DFT results

We ran DFT-PBEsol on monoclinic Y2ScAlN4 (P2/m) (remark: doubtful) and found that its lowest zone-center optical phonon frequency (negative if imaginary) is 49.31 1/cm.
When hexagonal Laves phase TiFe2 ((0001) plane strained biaxially by -3%) is calculated with AM05, the net magnetization is 0.30 μB/atom.